First-principles data

Crystal	Space group	Method	Interband ε2 (0.5 eV)	Interband ε2 (0.75 eV)	Interband ε2 (1 eV)	Interband ε2 (1.25 eV)	Interband ε2 (1.5 eV)	Interband ε2 (2 eV)
Au5 Ca5 Zn2	#12	DFT (r2SCAN)	80	52	35	25	15	8.3